Calculated properties

Crystal	Case	Functional	Remark	Arrhenius activation energy of molecular desorption (400 °C) [eV]	Log10 of the rate constant of molecular desorption in s⁻¹ (250 °C)	Log10 of the rate constant of molecular desorption in s⁻¹ (400 °C)	Log10 of the rate constant of molecular desorption in s⁻¹ (550 °C)
dried amorphous SiO2 with 1.4 × 10¹⁴ free OH/cm² and strained, exposed surface Si	MoO2Cl2 adsorbed on a full inhibitor layer of (dimethylamino)trimethylsilane (bound by SiMe3(NMe2) → SiC3H9* + C2H6N*; 0.7 per nm²), simulation cell cross-section 1.45 nm²	transition-state theory on rev-vdW-DF2//r2SCAN+rVV10	not checked against measurements; one patch of a glass that a learned potential made; the slab has a lower form; with estimated vibrations	0.60	10.6	11.9	12.7